Computed values

r²SCAN+rVV10 run on Ac4 Bi2 N2 S1 (space group No. 12) finished: small-sphere absorption in water over the 400–700 nm range = 6.8 μm²/μm³, small-sphere absorption in water over the 700–1350 nm range = 2.4 μm²/μm³